purple plague (Fm3̄m, No. 225), vacancy-mediated Ag diffusion, on Al's site, paired with a vacancy of Al, rich limits set by the pure elements or spontaneous vacancies, ignoring other compounds | DFT (r2SCAN) (remark: this method missed its lab check; diffusion in real samples may be far faster) | activation energy for diffusion including vacancy formation in the gold-rich limit 2.12 eV | activation energy for diffusion including vacancy formation in the aluminum-rich limit 2.85 eV
F⁻ production by DEA to gas-phase SnF₄(PH₃) with SnF₃(PH₃) as the neutral fragment | CCSD(T)//ωB97X-D3(BJ) (remark: not checked against measurements) | thermochemical threshold at 0 K 1.49 eV
gas-phase metathesis of Nb(CH₃)₃Cl₂ with SiH₃N(CH₃)₂ to form Nb(N(CH₃)₂)(CH₃)₃Cl and SiH₃Cl | PW6B95-D3(BJ)//ωB97X-D3(BJ) (remark: not checked against measurements) | activation enthalpy at 298 K relative to the separated reactants on the singlet surface 53.7 kJ mol⁻¹
monoclinic zirconium dioxide (P2₁/c, No. 14), Ti replacing Zr neighboring F replacing O (TiZr–FO), charge -1, spin 1, on the O site with 3 Zr at a mean 2.09 Å, about C1 symmetry, nucleus: O with 3 Zr at 2.12 to 2.20 Å and 1 Ti at 2.29 Å, 2.29 Å from the atom with the most spin | DD-PBE0 on HSE06 geometries | ¹⁷O Fermi contact term 1.81 MHz | anisotropic part b of the ¹⁷O hyperfine interaction (A∥ = a_iso + 2b) 0.52 MHz | site spin magnetisation (Voronoi-cell integration) 0.024 electrons
metathesis reaction MoF₅ + AlI₃ → MoF₄I + AlFI₂ in the gas phase | ωB97M-V//ωB97X-D3(BJ) (remark: not checked against measurements) | 298 K reaction enthalpy -37.1 kJ mol⁻¹ | reaction free energy ΔG at 100 °C and 1 bar -39.6 kJ mol⁻¹ | reaction free energy ΔG at 200 °C and 1 bar -40.9 kJ mol⁻¹ | reaction free energy ΔG at 300 °C and 1 bar -42.4 kJ mol⁻¹ | reaction free energy ΔG at 400 °C and 1 bar -44.0 kJ mol⁻¹
carbon (Fd3̄m, No. 227), monovacancy neighboring a substitutional Mg dopant (VC–MgC), charge -3, spin 1/2, about Ci symmetry, nucleus: C with 3 C at 1.49 to 1.51 Å and 1 Mg at 2.06 Å, 2.75 Å from the atom with the most spin, mean of 2 alike | r2SCAN on HSE06 geometries (remark: in a test radical the isotropic part was over 25% off the all-electron value) | carbon-13 contact hyperfine coupling 66.0 MHz | b(¹³C) (where A∥ = a + 2b) 19.2 MHz
hydroxyl-covered hexagonal La₂O₃(0001) bearing 10.0 OH groups per square nanometer, Ti atom (in C4H12N2Ti; bonded to 2 N, and to 2 O of the surface) of the adsorbed product of the step O-H* + O-Ti(NMe2)3* → (O)2Ti(NMe2)2* + HNMe2 (earlier: Ti(NMe2)4 binds at O-H and loses NMe2 as HNMe2), coverage 0.83 per nm² | r2SCAN ΔSCF on r2SCAN+rVV10 geometries (remark: not checked against measurements; one of several forms of this termination; the surface is metastable, as it has a lower form; the product may have lower forms; a little less sure, as it converged slowly; less sure for a transition metal in a compound) | core-level Ti 2p3/2 binding-energy shift (relative to Ti bonded to 4 N in gaseous Ti(NMe2)4) -0.97 eV | final-state (screening) part of the Ti 2p3/2 shift (relative to Ti bonded to 4 N in gaseous Ti(NMe2)4) -0.46 eV
bare Cu2O(111), surface Cu atom (bonded to O; 3.0 Å below the adsorbate-free surface's top heavy atom; one of 3 alike) beside reacted GaEt3 (split into C4H10Ga (on O) and C2H5CuO (with CuO from the slab, with no bond to the surface)), coverage 0.81 per nm² | r2SCAN ΔSCF on r2SCAN+rVV10 geometries (remark: its lab check passed, but had no case like this; another termination may be more stable; the surface is metastable, as it has a lower form; includes a rearrangement of the slab; its calibration, in a metal, may not carry over; other products may be lower; less sure for a transition metal in a compound) | EB(Cu 2p3/2) (adsorbate-free surface E_vac = 0, calibrated to one experimental line) 937.36 eV
pristine Ir(111), C atom (bonded to O and 2 C, and to Ir of the surface; C-O 1.40 Å, C-C 1.44 to 1.50 Å, C-surface Ir 2.19 Å) of intact adsorbed Ir(acac)3, coverage 0.63 per nm² | PBEsol ΔSCF on r2SCAN+rVV10 geometries (remark: not checked against measurements) | core-level C 1s binding-energy shift (relative to C bonded to O and 2 C in gaseous Ir(acac)3, after adding the adsorbate-free surface's work function) 0.03 eV
clean p(2×2)-reconstructed Si₀.₅Ge₀.₅(100) surface with asymmetric dimers, C atom (in CH3AlCl; bonded to 3 H and Al) of reacted AlMe2Cl (split into CH3AlCl (on Ge and Si) and CH3 (on Si)), coverage 0.82 per nm² | r2SCAN ΔSCF on r2SCAN+rVV10 geometries (remark: its lab check passed, but had no case like this; one random arrangement of the alloy; other products may be lower) | EB(C 1s) (adsorbate-free surface E_vac = 0, calibrated to one experimental line) 288.88 eV
In-Ga-O in the amorphous phase (In:Ga at. ratio 2:1), O atom (bonded to 3 In at 2.00 to 2.04 Å), defect-free, quenched sample 8 | r2SCAN with semicore states (remark: such values missed their lab check; a learned potential made the glass) | electric quadrupole coupling constant C_Q of the O-17 nucleus 5.10 MHz
stibnite Sb2S3 (Pnma), Cl on S's site, on the 4c site with 3 Sb neighbours at a mean 2.75 Å | r2SCAN+rVV10 | Bader charge on Cl for defect charge state q = +1 -0.64 e | Bader charge on Cl for defect charge state q = -1 -0.64 e
Ga-Zn-O in the amorphous phase (Ga:Zn at. ratio 2:1), O atom (neighbours Ga at 1.83 Å (which has 4 O), Ga at 1.89 Å (4 O), Zn at 2.02 Å (4 O)), defect-free, quenched sample 1, 1 eV broadening, energy scale calibrated to ZnO's measured peak | r2SCAN with a full core hole (remark: not checked against measurements; a learned potential made the glass) | oxygen K-edge photoabsorption cross section at peak 1 of 3 1.28 Mb | O K-edge absorption cross section at the 2nd of 3 peaks 0.45 Mb | absolute height of the 3rd of 3 oxygen K-edge absorption peaks 0.49 Mb
MgCl2(10-14), reaction Mg(dmae)2* → Mg vacancy + Mg(dmae)2(g) (dmae = 2-dimethylaminoethoxide) at a top Mg atom (originally bonded to 5 Cl), 1.56 nm² cell | rev-vdW-DF2//r2SCAN+rVV10 (remark: not checked against measurements) | desorption energy (E_des) of the etch product 4.38 eV
ferroelectric lithium niobate (R3c, No. 161), Pt in an interstitial position (Ptᵢ) | hybrid DFT (HSE06) (remark: the guest may have taken a host atom's site) | nearest-neighbour Pt–O distance, charge state +6 1.89 Å | nearest-neighbour Pt–O distance, charge state +5 1.91 Å | nearest-neighbour Pt–O distance, charge state +4 1.98 Å | nearest-neighbour Pt–O distance, charge state +2 2.02 Å | nearest-neighbour Pt–O distance, charge state 0 1.99 Å
4H-silicon carbide, C self-interstitial neighboring Mg replacing Si (Cᵢ–Mg(Si)), 4H polytype, charge +1, spin 1/2, on the quasi-cubic site of Si, about Cs symmetry, nucleus: C with 1 C at 1.52 Å and 3 Si at 1.91 to 1.95 Å, 1.52 Å from the atom with the most spin | PBEsol on HSE06 geometries | carbon-13 contact hyperfine coupling 0.81 MHz | b(¹³C) (where A∥ = a + 2b) 7.26 MHz | site spin magnetisation (Voronoi-cell integration) 0.074 electrons
ZrO₂:(Ba,Nb) in the polar Pca2₁ phase, on 6.25% and 12.5% of cation sites respectively, stress-free, one quasi-random Zr26Nb4Ba2O64 cell, uniform polarization reversal with oxygen crossing the cation planes, through Pbcm | r2SCAN+rVV10 (remark: this method missed its lab check; real films switch at far lower fields) | homogeneous-switching coercive field from the path's steepest slope, forward 11.1 MV/cm | intrinsic coercive field for backward switching, from the steepest slope of the energy path 13.5 MV/cm
subsurface interstitial P under the Nb(110) surface, 1.6 P atoms/nm², most stable site 2.15 to 4.3 Å deep | rev-vdW-DF2 | ν_min(P) (lowest of 3 modes, fixed host) 382 1/cm | middle of the three vibrational frequencies of P (host atoms fixed) 385 1/cm | highest of three vibrational eigenfrequencies with only the P atom free to move 505 1/cm
Ge(111) surface with each topmost Ge atom bonded to one H atom, etch step (*Ge)GeCl3 + H2O(g) → *GeH + GeCl3(OH)(g) (H2O breaking the last Ge-Ge back bond), 1.25 nm² cell | transition-state theory on RPBE//r2SCAN+rVV10 (remark: r2SCAN+rVV10 missed its lab check on barriers) | log₁₀ of the barrier-crossing rate (s⁻¹ per free site) from the gas phase at 25 °C and 1 Torr -31.6 | log₁₀ of the barrier-crossing rate (s⁻¹ per free site) from the gas phase at 250 °C and 1 Torr -17.1 | log₁₀ of the barrier-crossing rate (s⁻¹ per free site) from the gas phase at 600 °C and 1 Torr -9.2
α-cristobalite SiO₂(101) surface with 4.9 single silanol groups per nm², gain peak (mostly the O-H stretch of weakly hydrogen-bonded OH bonded to Si and Y) in the infrared difference spectrum (after less before, reacting groups only, field normal to the surface, 20 cm-1 line width) of the step Y-O-H* + HfCl4 → Y-O-HfCl3* + HCl (earlier: YCp3 binds at O-H and loses Cp as CpH, then H2O replaces the grafted group's Cp with OH, releasing CpH (twice)), 1.6 nm² cell | r2SCAN+rVV10 (remark: not checked against measurements; one OH had gained or lost an atom beforehand, which the equation doesn't show; noisy force constants; the product may have lower forms) | ΔIIR gained per cell (equal-height single line) 210 km/mol
Ga-Zn-O in the amorphous phase (Ga:Zn at. ratio 1:1), O atom (bonded to 2 Ga and 1 Zn; 2.70 Å from the defect) at an O vacancy with one H 3.9 Å away (charge -1; as H on metal; the missing O was bonded to 3 Ga; the metals nearest to the vacant site are Ga at 1.3 Å, Ga at 1.5 Å, Zn at 1.8 Å, Zn at 3.2 Å and Zn at 3.3 Å) | DFT (r2SCAN) (remark: not checked against measurements; a learned potential made the glass; metals trap two of the electrons; without the cell's charged background, about 0.2 eV higher per unit of positive charge; with the core hole its sign may differ) | ΔEB(O 1s, initial state) with respect to the pristine-film O average -0.34 eV | O 1s binding energy shift in the initial-state approximation, relative to the same atom without the defect 0.19 eV
tungsten carbide (P6̄m2, No. 187), WC-type structure, in uniaxial strain normal to (0001), lateral lattice held | DFT (r2SCAN) (remark: past the first instability in r2SCAN) | strain energy at 15% tensile strain 537.7 meV per atom | strain energy at 18% tensile strain 728.9 meV per atom | strain energy at 21% tensile strain 934.3 meV per atom | strain energy at 24% tensile strain 1148.4 meV per atom | strain energy at 27% tensile strain 1366.3 meV per atom | strain energy at 30% tensile strain 1584.2 meV per atom
gaseous P(tBu), name: (tert-butyl)phosphorus | G0W0@ωB97X-D3(BJ)//ωB97X-D3(BJ) (remark: not checked against measurements) | binding energy of the occupied level numbered 7 from the HOMO, degenerate sets counted once 14.3 eV | binding energy of the occupied level numbered 8 from the HOMO, degenerate sets counted once 15.1 eV | binding energy of the occupied level numbered 9 from the HOMO, degenerate sets counted once 15.4 eV | binding energy of the occupied level numbered 10 from the HOMO, degenerate sets counted once 16.8 eV | binding energy of the occupied level numbered 11 from the HOMO, degenerate sets counted once 17.4 eV | binding energy of the occupied level numbered 12 from the HOMO, degenerate sets counted once 19.3 eV
amorphous multicomponent oxide with In, Ga and Zn cations in a mole ratio of 1:1:4, Zn atom (bonded to 4 O; 2.59 Å from the defect) at interstitial H (charge +1; as a hydroxyl; nearest metals Zn at 2.4 Å, Zn at 2.4 Å, Zn at 2.4 Å, Zn at 2.6 Å and In at 2.7 Å) | LAK on r2SCAN geometries (remark: such values missed their lab check; a learned potential made the glass; includes a lasting rearrangement of the glass) | zinc-67 quadrupolar coupling C_Q 26.8 MHz
bare Ru(0001) surface, band of the skeletal bend at C bonded to O, two Ru and W (mixed with the Ru-O stretch of O bonded to C and Ru; one mode per cell) at the reacting site after the step W(CO)5* → W(CO)4* + CO* (earlier: W(CO)6 dissociates at its bond to CO), 1.0 nm² cell | r2SCAN+rVV10 (remark: the product may have lower forms) | contribution of the assigned motion to the band 27 %
reactant complex of the gas-phase ligand exchange Co(tmeda)Cl2 + Zn(C2H5)2 → Co(tmeda)(C2H5)Cl + Zn(C2H5)Cl, quartet; tmeda: tetramethylethylenediamine | ωB97X-D3(BJ) | entropy with respect to the infinitely separated reactants (298 K, 1 bar) -191.0 J/(mol K) | Cl···Zn separation in the additional bonding contact between the reactants 2.94 Å | Mayer bond order of the additional Cl–Zn bond between the two reactants 0.14 | net Hirshfeld charge on the first reactant moiety 0.22 e | net spin population on the first reactant fragment 2.98
the gas-phase ligand exchange Ti(N(CH3)2)2Cl2 + Al(CH3)3 → Ti(N(CH3)2)2(CH3)Cl + Al(CH3)2Cl | PBE0-D3(BJ)//ωB97X-D3(BJ) (remark: not checked against measurements) | 298 K reaction enthalpy 23.5 kJ mol⁻¹
transition state of the gas-phase abstraction Mo((CH3)3CN)2(N(CH3)2)2 + CH3 → Mo((CH3)3CN)2(CH3NCH2)(N(CH3)2) + CH4, doublet path | ωB97X-D3(BJ) | breaking C–H bond length 1.27 Å | C–H Mayer BO (bond being broken) 0.62 | incipient C–H bond distance 1.47 Å | MBO(C···H) for the bond being formed 0.42
Si₂H₆* → 2 SiH₃* at the Si-terminated Mo₃Si(110) surface covered beforehand by 3.0 CO per square nanometre, 1.35 nm² cell | harmonic transition-state theory on optB88-vdW//rev-vdW-DF2 (remark: the same calculation in rev-vdW-DF2 missed its lab check on clean surfaces' barriers; an adsorbate has partly split) | log10 of the forward rate coefficient in s⁻¹ at 200 °C 11.1 | log10 of the forward rate coefficient in s⁻¹ at 300 °C 11.4 | log10 of the forward rate coefficient in s⁻¹ at 400 °C 11.6
bare In₀.₅Ga₀.₅As(110) slab, etch step *AsH2 + *AsH → *As + AsH3(g) (AsH3 forming from AsH2 and a neighbouring AsH; once the site has reacted with 3 HBr), 1.46 nm² cell | rev-vdW-DF2//r2SCAN+rVV10 (remark: not checked against measurements; a higher saddle may lie on the way; the alloy is an ordered stand-in; the initial surface may have a lower form; the product's form varies between like surfaces) | reverse activation energy relative to the adsorbed products 0.77 eV
reaction of the HF₂⁻ anion with Ti(OH)₃–OTi(OH)₃ (model compound for TiO₂) that cleaves the Ti–O linkage in water, no further explicit waters, etchant at 1 mol/L, a path on which the metal first binds the new group | r2SCAN-D4/SMD//B3LYP-D4 (remark: this method missed its lab check; the change with temperature is unreliable; the metal has fewer neighbors than in many solids, so may react far more easily than its film; the metal may hold too few waters; with so few waters the barrier may be far off; ωB97M-V's barriers on metals are below measured ones; forms with a further bridge, which can be much lower, were left out) | common logarithm of the transition-state theory (TST) rate per bond per second in 1 molar etchant at 80 °C 5.4
[Hf(C₂H₅O₂)(OH)₅]²⁻ in aqueous solution, octahedral, singlet, ligand bound by 1 alcohol O, protonated at alcohol O; ligand, in any protonation state: ethylene glycol | B3LYP-D4/C-PCM with no outer waters | bond length from Hf to the ligand's alcohol O 2.048 Å | d_min(Hf–OH) 2.111 Å | longest Hf–OH bond 2.149 Å